Relaxed structures from a DFT study of these cases:
- an O vacancy with added N near the interface of amorphous La2O3 on amorphous SiO2
- an O vacancy near the interface of amorphous La2O3 on amorphous SiO2

They can include metastable forms and reference structures, such as a clean host or a free molecule. Learned potentials proposed many of the starting structures, and made any amorphous part.

A periodic cell (La36NO123Si35, charge +4, net moment 1 μB), relaxed in r2SCAN:
195
Lattice="11 0 0 0 11 0 0 0 26.0342" pbc="T T T"
O 5.923 8.156 0.243
O 4.848 5.794 0.314
La 1.442 0.867 0.364
O 1.035 8.18 0.367
La 8.886 2.985 0.678
O 2.878 3.402 0.743
O 7.554 10.947 0.65
O 10.123 0.429 0.845
La 10.42 6.444 0.8
O 0.298 3.381 0.981
O 3.094 10.47 1.02
La 2.885 7.042 1.358
O 6.126 3.18 1.485
O 8.792 4.973 2.135
La 7.405 8.938 2.275
O 5.478 10.562 2.314
O 1.02 6.032 2.516
O 9.652 8.316 2.565
La 6.371 5.244 2.654
O 8.838 2.077 2.858
O 1.531 1.054 3.114
La 6.643 1.439 3.139
La 2.291 3.939 3.12
O 4.038 5.539 3.24
La 10.252 0.009 3.342
O 2.825 8.306 3.324
La 3.326 10.516 3.331
O 6.434 7.468 3.855
La 9.492 3.985 4.15
O 8.053 10.404 4.13
La 0.19 7.434 4.243
O 7.024 3.854 4.441
O 3.348 2.993 4.994
O 0.76 4.181 4.983
La 4.163 7.213 4.971
O 10.298 1.606 5.125
O 0.147 9.619 5.234
O 6.066 1.221 5.433
O 9.318 6.415 5.444
La 1.544 1.695 5.652
La 7.767 8.354 5.785
O 3.071 10.649 5.796
O 1.89 7.275 6.002
La 5.359 3.507 6.118
La 8.361 1.119 6.207
O 5.495 8.346 6.646
O 4.206 5.565 6.8
La 1.884 5.059 6.902
La 1.568 9.357 7.015
La 5.117 10.721 7.09
O 7.72 10.317 7.359
La 9.026 5.446 7.615
O 9.085 2.871 7.699
O 1.858 2.645 7.848
O 6.702 4.731 7.87
O 5.483 1.98 8.127
O 7.977 7.521 8.077
O 0.194 5.577 8.315
La 5.681 6.666 8.479
O 0.143 10.583 8.673
O 3.41 10.666 8.779
La 10.868 2.1 9.3
La 7.331 2.943 9.292
La 9.063 9.618 9.293
La 3.472 1.964 9.399
O 2.254 7.495 9.436
N 3.426 7.289 10.012
O 8.803 1.191 10.15
O 8.862 4.938 10.187
La 0.187 5.896 10.544
La 1.705 9.862 10.544
O 10.654 8.417 10.708
O 1.869 1.151 10.826
O 0.701 3.659 10.758
O 6.05 6.625 10.972
O 3.596 8.16 11.106
O 3.84 3.706 11.358
O 6.38 2.725 11.488
O 8.167 9.716 11.477
La 6.092 8.776 11.845
La 7.789 5.33 12.18
Si 5.101 3.284 12.307
O 5.605 0.016 12.415
La 8.127 1.044 12.353
La 1.658 2.745 12.552
La 3.95 6.148 12.632
O 10.755 1.481 12.913
O 10.205 6.244 12.869
La 9.883 8.704 12.909
O 1.244 9.578 12.9
O 1.653 5.314 12.96
O 5.569 4.61 13.11
O 4.415 2.188 13.333
O 8.599 3.322 13.272
O 7.776 7.559 13.364
Si 4.793 0.625 13.663
Si 0.344 5.663 13.873
O 5.334 7.669 13.894
O 3.341 10.939 13.906
O 9.369 10.698 14.075
Si 1.958 10.134 14.234
Si 10.495 0.816 14.377
O 10.759 4.311 14.561
Si 9.332 3.472 14.701
Si 6.778 7.752 14.651
O 5.829 0.607 14.917
O 0.91 0.184 14.955
O 0.761 6.801 14.982
O 2.394 8.845 15.13
O 7.019 9.263 15.196
O 9.824 2.026 15.284
O 3.352 6.278 15.343
O 8.255 4.275 15.637
Si 2.119 7.362 15.699
O 7.167 6.692 15.804
Si 6.51 10.583 15.987
O 5.56 4.74 16.155
Si 7.132 5.178 16.401
Si 4.138 5.403 16.554
O 7.736 0.306 16.749
O 3.041 4.299 16.979
O 5.35 10.154 17.01
O 2.049 7.471 17.305
O 0.967 2.836 17.747
O 4.402 6.463 17.75
O 7.52 5.129 17.978
Si 8.265 1.106 18.052
O 9.873 1.305 18.073
O 7.536 2.55 18.167
Si 2.385 3.459 18.2
Si 3.271 7.447 18.393
O 3.458 2.31 18.572
Si 5.176 9.831 18.577
Si 10.724 2.515 18.743
O 3.893 8.882 18.709
O 9.727 3.8 18.878
Si 8.105 3.902 18.873
O 6.549 9.127 19.128
O 4.886 0.204 19.382
O 7.906 0.322 19.409
O 2.011 4.378 19.491
Si 3.795 1.308 19.795
O 2.74 6.863 19.775
Si 7.655 9.883 20.051
O 0.308 2.134 20.215
O 2.443 0.56 20.269
O 9.09 9.163 20.307
O 7.597 4.014 20.411
Si 2.527 5.476 20.55
O 4.404 2.22 21.002
Si 1.103 1.006 21.066
O 3.942 4.902 21.102
O 0.092 10.771 21.212
O 0.413 8.177 21.255
Si 10.326 9.371 21.359
O 6.892 10.118 21.457
O 1.537 5.868 21.789
Si 4.442 3.581 21.858
Si 7.485 3.782 21.992
Si 1.415 7.425 22.278
O 2.97 7.985 22.3
O 1.646 1.569 22.5
O 8.047 2.321 22.477
O 5.918 3.835 22.459
O 8.219 4.971 22.808
O 9.656 9.366 22.832
Si 6.408 9.997 22.943
O 3.517 3.39 23.197
O 4.865 9.576 23.22
Si 3.959 8.251 23.524
O 6.508 0.441 23.698
Si 2.495 2.204 23.71
O 0.912 7.731 23.795
O 7.267 8.9 23.764
Si 7.666 1.601 23.881
O 4.939 7.041 23.968
Si 8.855 8.657 24.001
O 9.131 7.082 24.153
Si 8.431 5.614 24.265
O 8.95 0.87 24.591
O 3.425 1.333 24.725
O 1.387 2.948 24.683
O 1.045 10.308 24.766
O 7.107 2.668 24.935
O 3.127 8.614 24.894
O 7.001 5.874 25.046
Si 1.425 8.79 24.959
O 9.37 4.807 25.265
Si 5.707 6.81 25.401
La 4.992 3.531 25.539
O 9.22 9.302 25.452
O 1.506 5.499 25.845
Si 8.973 10.86 25.906
Si 1.487 3.921 26.031
La 4.989 10.478 25.964

A periodic cell (La36NO123Si35, charge +3, net moment 2 μB), relaxed in r2SCAN:
195
Lattice="11 0 0 0 11 0 0 0 26.0342" pbc="T T T"
Si 1.501 3.92 -0.001
O 5.908 8.156 0.236
O 4.819 5.8 0.279
La 1.469 0.861 0.377
O 1.028 8.191 0.356
O 7.556 10.949 0.589
La 8.883 2.985 0.69
O 2.889 3.362 0.727
O 10.118 0.461 0.806
La 10.442 6.429 0.824
O 0.301 3.406 0.979
O 3.119 10.427 1.005
La 2.908 7.115 1.351
O 6.178 3.204 1.484
O 8.837 4.969 2.135
La 7.453 8.976 2.254
O 5.499 10.623 2.314
O 1.047 6.058 2.528
O 9.669 8.255 2.544
La 6.441 5.269 2.68
O 8.848 2.094 2.866
O 1.519 1.013 2.98
La 2.426 3.985 3.095
La 6.654 1.471 3.219
O 4.087 5.617 3.185
La 10.293 0.08 3.315
O 2.801 8.353 3.326
La 3.342 10.583 3.338
O 6.494 7.483 3.81
La 9.603 4.022 4.148
O 8.082 10.418 4.067
La 0.269 7.486 4.234
O 7.093 3.896 4.453
O 3.594 2.754 4.693
La 4.199 7.271 4.949
O 0.999 4.173 5.041
O 10.409 1.716 5.076
O 0.141 9.691 5.192
O 9.441 6.305 5.403
O 6.259 1.243 5.556
La 1.655 1.841 5.633
La 7.837 8.331 5.739
O 3.17 10.664 5.781
O 1.941 7.373 6.043
La 5.421 3.492 6.119
La 8.514 1.078 6.224
O 4.258 5.559 6.645
O 5.586 8.357 6.57
La 1.585 9.498 6.978
La 1.948 5.233 7.067
La 5.204 10.677 7.192
O 7.863 10.238 7.269
La 9.077 5.418 7.625
O 9.133 2.841 7.74
O 1.917 2.735 7.805
O 6.738 4.727 7.859
O 8.063 7.474 8.003
O 5.425 1.989 8.175
O 0.208 5.811 8.394
La 5.708 6.716 8.46
O 0.095 10.576 8.689
O 3.252 10.673 8.698
O 3.165 6.873 9.159
La 10.833 1.991 9.331
La 7.313 2.946 9.305
La 8.98 9.486 9.273
La 3.423 1.952 9.401
O 8.772 1.21 10.175
O 8.842 4.9 10.217
N 2.758 7.056 10.391
La 1.687 9.812 10.534
O 0.742 3.575 10.728
La 0.169 5.817 10.65
O 10.677 8.347 10.716
O 1.868 1.051 10.88
O 5.941 6.512 10.966
O 3.479 8.065 11.054
O 3.802 3.65 11.383
O 6.356 2.708 11.503
O 8.183 9.684 11.508
La 6.047 8.763 11.692
La 7.718 5.291 12.192
La 8.082 0.994 12.348
Si 5.07 3.245 12.326
O 5.575 10.961 12.421
La 1.657 2.677 12.569
La 3.903 6.115 12.646
O 10.715 1.468 12.923
O 10.162 6.201 12.931
La 9.847 8.668 12.904
O 1.207 9.569 12.9
O 1.592 5.214 13.041
O 5.523 4.562 13.149
O 4.396 2.136 13.348
O 8.568 3.293 13.278
O 7.72 7.527 13.314
Si 4.77 0.572 13.667
Si 0.292 5.61 13.941
O 5.271 7.662 13.858
O 3.315 10.904 13.928
O 9.347 10.658 14.086
Si 1.919 10.117 14.234
Si 10.456 0.789 14.378
Si 6.718 7.728 14.593
Si 9.272 3.429 14.72
O 10.682 4.29 14.66
O 5.81 0.56 14.92
O 0.884 0.18 14.956
O 0.722 6.766 15.031
O 2.332 8.831 15.143
O 6.997 9.209 15.21
O 9.765 1.98 15.296
O 3.317 6.277 15.369
O 8.168 4.199 15.649
O 7.106 6.639 15.736
Si 2.078 7.352 15.721
Si 6.487 10.533 15.985
O 5.499 4.706 16.183
Si 7.074 5.15 16.384
Si 4.093 5.397 16.572
O 7.698 0.27 16.765
O 2.982 4.307 17
O 5.318 10.115 17.009
O 2.022 7.477 17.328
O 0.944 2.804 17.763
O 4.372 6.452 17.77
O 7.487 5.127 17.961
Si 8.23 1.093 18.052
O 9.838 1.288 18.078
O 7.505 2.541 18.165
Si 2.352 3.447 18.215
Si 3.244 7.439 18.411
O 3.449 2.316 18.574
Si 5.157 9.815 18.581
Si 10.69 2.497 18.747
O 3.876 8.866 18.746
O 9.7 3.789 18.861
Si 8.076 3.901 18.854
O 6.537 9.118 19.124
O 4.868 0.197 19.373
O 7.875 0.323 19.418
O 1.97 4.353 19.515
Si 3.784 1.307 19.792
O 2.702 6.843 19.783
Si 7.646 9.873 20.044
O 0.266 2.121 20.225
O 2.424 0.571 20.261
O 9.091 9.163 20.278
O 7.582 4.031 20.396
Si 2.5 5.458 20.562
O 4.402 2.212 21
Si 1.088 1.006 21.071
O 3.923 4.888 21.094
O 0.401 8.163 21.242
O 0.093 10.756 21.213
Si 10.317 9.36 21.345
O 6.894 10.087 21.456
O 1.52 5.857 21.805
Si 4.434 3.574 21.857
Si 7.477 3.793 21.978
Si 1.403 7.421 22.277
O 2.957 7.981 22.289
O 8.042 2.329 22.447
O 5.911 3.843 22.443
O 1.639 1.575 22.497
O 8.211 4.976 22.8
O 9.629 9.353 22.806
Si 6.396 10.005 22.941
O 3.514 3.385 23.194
O 4.851 9.584 23.197
Si 3.952 8.256 23.51
O 6.492 0.464 23.662
Si 2.493 2.2 23.714
O 0.893 7.736 23.786
O 7.256 8.93 23.788
Si 7.665 1.608 23.853
O 4.949 7.057 23.941
Si 8.845 8.66 23.996
O 9.108 7.086 24.136
Si 8.421 5.613 24.264
O 8.952 0.858 24.532
O 3.425 1.322 24.715
O 1.387 2.952 24.679
O 1.045 10.315 24.747
O 7.12 2.674 24.913
O 3.116 8.605 24.876
Si 1.417 8.797 24.948
O 6.987 5.87 25.038
O 9.364 4.81 25.26
Si 5.694 6.814 25.387
O 9.246 9.309 25.433
La 5.014 3.538 25.566
O 1.552 5.498 25.859
Si 8.982 10.873 25.863
La 5.015 10.492 25.975

A periodic cell (La36NO123Si35, charge +3, net moment 2 μB), relaxed in r2SCAN:
195
Lattice="11 0 0 0 11 0 0 0 26.0342" pbc="T T T"
O 4.758 5.825 0.287
O 0.965 8.218 0.323
O 5.818 8.191 0.255
La 1.349 0.864 0.382
O 7.466 10.928 0.609
O 2.835 3.357 0.718
La 8.826 3.018 0.789
La 10.371 6.482 0.841
O 10.023 0.459 0.868
O 0.262 3.373 0.951
O 3.022 10.477 1.012
La 2.841 7.191 1.372
O 6.104 3.246 1.484
O 8.774 4.947 2.257
La 7.256 8.991 2.334
O 5.392 10.657 2.292
O 0.97 6.181 2.535
O 9.497 8.26 2.52
La 6.322 5.31 2.685
O 1.313 0.921 3.006
O 8.674 2.046 2.952
La 2.238 4.05 3.037
La 6.467 1.532 3.197
O 3.958 5.658 3.151
O 2.828 8.454 3.32
La 3.251 10.666 3.341
La 10.118 10.994 3.349
O 6.342 7.492 3.904
O 7.866 10.371 4.193
La 10.896 7.383 4.285
O 6.803 3.867 4.426
La 9.344 3.948 4.361
O 3.383 2.768 4.62
O 0.723 4.119 4.887
La 4.046 7.277 4.935
O 10.228 1.585 5.158
O 10.701 9.518 5.231
O 5.96 1.227 5.532
O 9.198 6.178 5.543
La 1.452 1.813 5.6
O 2.907 10.748 5.813
La 7.596 8.393 5.93
O 1.685 7.362 6.003
La 5.155 3.466 6.062
La 8.226 1.012 6.164
O 3.952 5.493 6.489
O 5.391 8.24 6.747
La 1.599 5.202 6.908
La 1.339 9.467 6.937
La 4.861 10.706 7.263
O 8.687 2.981 7.477
O 7.428 10.418 7.515
O 1.559 2.829 7.726
La 8.684 5.558 7.862
O 6.265 4.803 8.103
O 8.403 7.813 8.068
O 4.949 1.996 8.167
O 10.903 5.268 8.517
La 4.842 6.52 8.549
O 3.138 9.714 8.569
O 0.182 10.862 8.636
O 2.823 5.426 9.101
La 10.543 2.644 9.167
La 7.01 2.77 9.199
La 9.183 9.757 9.208
La 3.181 2.996 9.424
O 8.747 1.251 10.047
O 8.625 4.399 10.091
La 1.799 10.2 10.399
La 0.896 5.984 10.455
O 10.966 8.438 10.514
O 0.994 3.64 10.715
O 2.517 1.323 10.88
N 3.065 7.655 10.902
O 5.911 6.602 11.044
O 8.423 9.696 11.432
O 6.519 2.73 11.54
O 3.76 8.536 11.453
O 4.027 3.856 11.63
La 6.377 8.715 11.829
La 7.959 5.176 12.071
La 8.291 1.031 12.273
O 5.854 10.962 12.377
Si 5.309 3.274 12.454
La 1.881 2.655 12.619
O 10.499 6.177 12.667
La 10.164 8.645 12.734
O 10.911 1.425 12.774
La 4.207 6.095 12.814
O 1.427 9.603 12.82
O 1.876 5.169 13.061
O 8.759 3.296 13.258
O 5.87 4.555 13.275
O 8.037 7.521 13.325
O 4.639 2.121 13.409
Si 5.023 0.539 13.626
Si 0.506 5.613 13.815
O 5.605 7.678 13.935
O 3.582 10.846 13.867
O 9.602 10.61 13.994
Si 2.154 10.121 14.152
Si 10.683 0.767 14.259
O 10.812 4.367 14.594
Si 7.071 7.701 14.641
Si 9.461 3.425 14.702
O 1.152 0.253 14.829
O 6.065 0.484 14.872
O 0.891 6.804 14.897
O 2.504 8.843 15.103
O 10.026 1.97 15.185
O 7.315 9.168 15.297
O 3.485 6.299 15.371
O 8.338 4.087 15.693
O 7.429 6.574 15.739
Si 2.216 7.365 15.67
Si 6.702 10.495 15.99
O 5.664 4.756 16.189
Si 7.268 5.101 16.392
Si 4.243 5.411 16.589
O 7.857 0.287 16.788
O 3.133 4.301 16.972
O 5.481 10.095 16.962
O 2.113 7.46 17.277
O 1.008 2.87 17.719
O 4.47 6.461 17.797
O 7.624 5.112 17.979
Si 8.341 1.102 18.091
O 9.945 1.312 18.095
O 7.604 2.541 18.215
Si 2.426 3.483 18.181
Si 3.319 7.459 18.384
Si 5.233 9.833 18.53
O 3.464 2.316 18.584
Si 10.797 2.526 18.748
O 3.93 8.906 18.657
O 9.796 3.798 18.928
Si 8.174 3.9 18.908
O 6.582 9.13 19.134
O 4.929 0.224 19.302
O 7.965 0.324 19.444
O 2.03 4.431 19.442
Si 3.83 1.296 19.781
O 2.782 6.896 19.773
Si 7.672 9.885 20.071
O 0.415 2.131 20.2
O 2.502 0.513 20.274
O 9.095 9.146 20.317
O 7.647 4.048 20.434
Si 2.553 5.498 20.529
O 4.44 2.204 20.989
Si 1.156 0.975 21.061
O 3.95 4.883 21.076
O 0.413 8.175 21.227
O 0.108 10.765 21.188
Si 10.332 9.369 21.36
O 6.887 10.133 21.46
Si 4.449 3.567 21.848
O 1.558 5.88 21.765
Si 7.494 3.81 22.013
Si 1.417 7.435 22.257
O 2.959 8.021 22.274
O 5.919 3.85 22.443
O 1.677 1.534 22.497
O 8.054 2.353 22.499
O 8.196 5.002 22.848
O 9.659 9.363 22.829
Si 6.391 10.038 22.948
O 3.517 3.375 23.176
O 4.846 9.615 23.203
Si 3.934 8.295 23.51
O 6.474 0.493 23.675
Si 2.493 2.199 23.715
O 0.896 7.736 23.764
O 7.255 8.948 23.77
Si 7.644 1.636 23.9
O 4.909 7.084 23.95
Si 8.84 8.681 24.008
O 9.097 7.105 24.169
Si 8.382 5.645 24.311
O 8.913 0.871 24.586
O 1.369 2.968 24.643
O 3.414 1.336 24.735
O 0.993 10.335 24.716
O 3.082 8.66 24.864
Si 1.377 8.821 24.921
O 7.086 2.699 24.955
O 6.944 5.925 25.066
O 9.294 4.84 25.334
Si 5.634 6.846 25.406
O 9.212 9.328 25.449
La 4.962 3.568 25.563
O 1.488 5.502 25.889
Si 8.901 10.872 25.908
Si 1.455 3.92 26.01
La 4.917 10.534 25.957

A periodic cell (La36NO123Si35, charge +1), relaxed in r2SCAN:
195
Lattice="11 0 0 0 11 0 0 0 26.0342" pbc="T T T"
La 4.861 10.485 0.103
O 4.709 5.813 0.314
O 5.826 8.161 0.3
La 1.305 0.897 0.382
O 0.907 8.175 0.395
O 7.383 10.898 0.616
O 2.706 3.44 0.712
O 9.943 0.497 0.817
La 8.677 3.035 0.769
O 0.111 3.341 0.887
La 10.222 6.473 0.874
O 2.944 10.489 1.1
La 2.714 6.951 1.443
O 5.903 3.194 1.537
O 8.611 5.002 2.158
La 7.252 9.016 2.436
O 5.304 10.61 2.463
O 0.783 6.053 2.573
O 9.512 8.299 2.553
La 6.176 5.329 2.738
O 1.33 1.186 2.866
O 8.515 2.094 2.864
La 2.29 3.742 3.131
La 10.073 0.208 3.267
O 3.849 5.562 3.279
O 2.585 8.278 3.314
La 6.345 1.557 3.396
La 2.994 10.553 3.467
O 6.281 7.509 3.892
La 0.174 7.64 4.157
La 9.34 4.108 4.286
O 8.029 10.328 4.309
O 6.749 3.985 4.474
O 3.428 2.481 4.707
O 0.595 10.073 4.835
O 0.803 3.977 4.936
O 10.119 1.807 4.971
La 4.025 7.41 5.1
O 9.456 6.185 5.462
O 6.198 1.393 5.692
La 1.247 1.712 5.719
O 3.442 9.885 5.806
La 7.696 8.39 5.948
O 1.636 7.431 6.085
La 5.17 3.511 6.212
La 8.424 1.068 6.368
O 3.861 5.558 6.718
La 1.57 5.179 6.794
O 5.596 8.123 6.793
La 1.442 9.581 6.974
O 8.805 3.145 7.493
O 7.538 10.283 7.464
La 5.088 10.493 7.531
O 10.665 0.379 7.663
O 1.669 2.861 7.654
La 8.837 5.642 7.85
O 8.916 7.934 7.918
O 6.477 4.941 8.018
O 5.143 2.053 8.26
O 0.056 5.18 8.526
O 2.811 10.802 8.504
La 4.998 6.734 8.752
La 10.577 2.649 9.054
La 9.367 9.902 9.113
La 7.054 3.02 9.266
La 3.121 2.128 9.405
O 5.115 9.155 9.594
O 8.783 1.34 9.976
O 8.763 4.598 10.148
O 3.227 5.72 10.174
N 2.929 7.163 10.356
O 0.218 8.869 10.393
O 1.2 3.358 10.635
La 0.888 5.779 10.58
La 2.546 9.566 10.595
O 6.097 6.485 10.949
O 2.672 0.843 11.226
O 8.522 9.753 11.324
O 4.08 3.542 11.478
La 6.382 8.807 11.493
O 6.622 2.653 11.584
La 7.958 5.263 12.145
La 8.356 1.044 12.212
Si 5.344 3.175 12.42
La 4.163 6.025 12.418
O 5.926 10.931 12.433
La 1.994 2.478 12.623
La 10.254 8.735 12.599
O 10.557 6.224 12.674
O 10.894 1.417 12.778
O 1.648 9.389 12.913
O 1.844 5.049 13.041
O 8.807 3.297 13.24
O 5.812 4.53 13.173
O 8.111 7.577 13.235
O 4.712 2.077 13.475
Si 5.112 0.504 13.685
O 5.596 7.684 13.664
Si 0.532 5.597 13.826
O 9.682 10.549 14.03
O 3.707 10.763 14.003
Si 2.255 10.07 14.231
Si 10.716 0.752 14.253
Si 7.018 7.697 14.447
Si 9.475 3.41 14.692
O 10.767 4.428 14.656
O 1.229 0.266 14.758
O 6.172 0.499 14.92
O 0.964 6.79 14.881
O 10.065 1.96 15.191
O 2.511 8.883 15.316
O 7.245 9.084 15.283
O 3.533 6.313 15.364
O 7.326 6.488 15.519
O 8.306 4.021 15.67
Si 2.257 7.34 15.693
Si 6.73 10.43 15.994
O 5.63 4.672 16.178
Si 7.227 5.07 16.293
Si 4.229 5.376 16.552
O 7.896 0.156 16.856
O 3.089 4.279 16.931
O 5.471 10.092 16.951
O 2.102 7.333 17.309
O 0.98 2.835 17.726
O 4.465 6.37 17.819
O 7.604 5.111 17.892
Si 8.32 1.065 18.114
O 9.925 1.276 18.151
O 7.59 2.515 18.163
Si 2.384 3.502 18.162
Si 3.324 7.389 18.388
Si 5.196 9.817 18.504
O 3.428 2.357 18.617
O 3.921 8.854 18.611
Si 10.765 2.521 18.756
Si 8.138 3.898 18.833
O 9.762 3.796 18.882
O 6.547 9.143 19.136
O 4.846 0.202 19.275
O 1.95 4.487 19.388
O 7.901 0.356 19.5
Si 3.771 1.285 19.775
O 2.803 6.905 19.816
Si 7.607 9.904 20.1
O 0.371 2.165 20.227
O 2.428 0.516 20.252
O 9.035 9.167 20.343
O 7.616 4.039 20.37
Si 2.485 5.501 20.524
O 4.392 2.15 21.008
Si 1.104 0.987 21.07
O 3.851 4.82 21.061
O 0.047 10.784 21.195
O 0.352 8.192 21.276
Si 10.272 9.389 21.389
O 6.79 10.115 21.475
Si 4.395 3.531 21.839
O 1.488 5.89 21.758
Si 7.447 3.819 21.955
Si 1.351 7.433 22.304
O 2.891 8.012 22.329
O 5.873 3.862 22.366
O 1.645 1.522 22.504
O 7.994 2.366 22.477
O 8.133 5.02 22.79
O 9.586 9.399 22.848
Si 6.287 10.069 22.969
O 3.49 3.352 23.183
O 4.752 9.626 23.229
O 6.351 0.546 23.636
Si 3.863 8.302 23.568
Si 2.438 2.206 23.734
O 0.831 7.714 23.812
O 7.176 9.011 23.802
Si 7.544 1.655 23.874
O 4.855 7.1 23.989
Si 8.757 8.705 24.015
O 8.989 7.123 24.116
Si 8.308 5.647 24.269
O 8.785 0.848 24.559
O 1.301 2.999 24.614
O 3.331 1.354 24.783
O 0.934 10.293 24.766
O 6.994 2.726 24.924
O 3.021 8.633 24.93
O 6.872 5.9 25.034
Si 1.317 8.783 25
O 9.232 4.844 25.272
Si 5.591 6.836 25.439
O 9.151 9.326 25.459
La 4.862 3.532 25.623
O 1.311 5.519 25.857
Si 8.809 10.872 25.899
Si 1.307 3.94 26.001

A periodic cell (La36NO123Si35, charge +3), relaxed in r2SCAN:
195
Lattice="11 0 0 0 11 0 0 0 26.0342" pbc="T T T"
La 1.371 0.918 0.349
O 4.805 5.821 0.305
O 5.896 8.181 0.255
O 1 8.226 0.351
O 7.502 10.95 0.683
La 8.822 3.056 0.798
O 2.818 3.515 0.752
La 10.322 6.553 0.821
O 10.071 0.444 0.905
O 0.254 3.368 0.955
O 3.026 10.532 0.987
La 2.799 6.995 1.358
O 6.064 3.192 1.492
O 8.701 4.992 2.242
O 5.391 10.595 2.332
La 7.318 8.962 2.362
O 0.927 6.1 2.459
O 9.552 8.272 2.548
La 6.221 5.297 2.651
O 8.72 2.114 2.984
O 1.489 1.155 3.122
La 6.523 1.487 3.182
La 2.048 3.935 3.154
O 3.895 5.502 3.251
O 2.764 8.277 3.306
La 3.21 10.486 3.297
La 10.198 0.05 3.385
O 6.284 7.489 3.894
O 7.976 10.412 4.18
La 0.046 7.366 4.288
O 6.772 3.928 4.417
La 9.24 4.057 4.36
O 0.48 4.576 4.838
La 4.03 7.208 4.991
O 0.222 9.672 5.1
O 10.279 1.623 5.192
O 2.996 3.203 5.239
O 5.965 1.318 5.477
O 9.106 6.502 5.618
O 3.086 10.656 5.702
La 1.484 1.536 5.756
La 7.546 8.376 5.928
O 1.721 7.234 6.029
La 8.273 1.129 6.192
La 5.21 3.611 6.171
O 5.299 8.375 6.707
La 1.715 4.981 6.805
O 4.013 5.593 6.805
La 1.565 9.346 6.985
La 4.98 10.813 7.145
O 7.594 10.391 7.394
O 8.744 3.075 7.469
O 1.447 2.669 7.809
La 8.803 5.612 7.862
O 6.48 4.83 7.999
O 5.135 2.086 8.132
O 7.86 7.677 8.259
O 0.085 5.301 8.492
La 5.253 6.722 8.636
O 0.185 10.336 8.554
O 3.139 10.835 8.588
La 7.051 2.899 9.249
La 9.118 9.68 9.24
La 10.512 2.761 9.265
La 3.118 2.163 9.411
N 3.086 7.595 9.661
O 8.751 1.22 9.998
O 8.805 4.452 10.139
O 3.131 6.204 10.082
La 1.893 9.849 10.483
La 0.75 6.005 10.561
O 3.939 8.326 10.63
O 1.107 3.569 10.691
O 10.834 8.293 10.658
O 6.122 6.455 11.037
O 2.371 0.995 11.161
O 4.004 3.655 11.421
O 8.328 9.685 11.454
O 6.536 2.686 11.565
La 6.236 8.718 11.73
La 7.918 5.197 12.144
La 8.258 1.007 12.265
Si 5.244 3.214 12.38
O 5.803 10.944 12.384
La 4.139 6.075 12.47
La 1.852 2.641 12.65
O 10.416 6.151 12.743
O 10.835 1.464 12.811
La 10.039 8.619 12.831
O 1.434 9.435 12.859
O 1.825 5.206 12.999
O 5.706 4.544 13.182
O 8.714 3.266 13.291
O 7.936 7.489 13.311
O 4.57 2.094 13.381
Si 4.971 0.522 13.633
Si 0.484 5.593 13.838
O 5.48 7.684 13.802
O 3.557 10.787 13.899
O 9.542 10.624 14.015
Si 2.126 10.062 14.171
Si 10.633 0.773 14.277
O 10.839 4.3 14.583
Si 6.915 7.693 14.578
Si 9.447 3.409 14.715
O 1.106 0.211 14.791
O 6.018 0.511 14.88
O 0.868 6.766 14.928
O 9.995 1.96 15.241
O 2.467 8.829 15.176
O 7.19 9.158 15.235
O 3.471 6.268 15.336
O 8.348 4.152 15.68
O 7.26 6.58 15.704
Si 2.214 7.32 15.674
Si 6.668 10.501 15.971
O 5.633 4.676 16.178
Si 7.214 5.103 16.375
Si 4.221 5.377 16.543
O 7.868 0.259 16.746
O 3.101 4.283 16.96
O 5.486 10.124 16.995
O 2.107 7.39 17.286
O 1.008 2.847 17.74
O 4.473 6.421 17.762
O 7.586 5.108 17.964
Si 8.336 1.086 18.052
O 9.94 1.294 18.1
O 7.6 2.529 18.165
Si 2.422 3.48 18.188
Si 3.333 7.421 18.365
Si 5.222 9.822 18.55
O 3.474 2.325 18.6
O 3.931 8.878 18.626
Si 10.78 2.52 18.75
O 9.777 3.795 18.893
Si 8.155 3.888 18.873
O 6.558 9.117 19.183
O 4.898 0.2 19.339
O 7.939 0.314 19.404
O 2.029 4.429 19.453
Si 3.818 1.297 19.796
O 2.817 6.891 19.777
Si 7.663 9.898 20.081
O 0.374 2.147 20.221
O 2.475 0.538 20.284
O 9.088 9.166 20.348
O 7.646 4.002 20.416
Si 2.563 5.5 20.532
O 4.435 2.195 21.012
Si 1.136 1.002 21.076
O 3.963 4.882 21.074
O 0.415 8.191 21.249
O 0.1 10.785 21.22
Si 10.332 9.385 21.383
O 6.906 10.199 21.48
Si 4.462 3.571 21.847
O 1.576 5.899 21.773
Si 7.509 3.794 22.001
Si 1.43 7.452 22.27
O 2.972 8.041 22.285
O 5.935 3.842 22.44
O 1.67 1.566 22.509
O 8.068 2.344 22.52
O 8.222 4.994 22.822
O 9.674 9.38 22.861
Si 6.405 10.057 22.961
O 3.525 3.405 23.179
O 4.861 9.629 23.213
Si 3.947 8.311 23.52
O 6.493 0.493 23.73
Si 2.496 2.237 23.715
O 0.92 7.762 23.781
O 7.263 8.948 23.765
Si 7.661 1.644 23.93
O 4.911 7.093 23.968
Si 8.844 8.689 24.023
O 9.102 7.11 24.176
Si 8.397 5.638 24.288
O 8.927 0.889 24.641
O 1.377 2.991 24.661
O 1.007 10.349 24.746
O 3.419 1.388 24.753
O 3.109 8.681 24.882
O 7.098 2.717 24.972
O 6.952 5.906 25.029
Si 1.405 8.834 24.95
O 9.304 4.841 25.323
Si 5.669 6.845 25.405
O 9.199 9.329 25.477
La 4.947 3.543 25.563
O 1.384 5.543 25.808
Si 1.424 3.972 26.014
La 4.95 10.505 25.989
Si 8.926 10.879 25.956
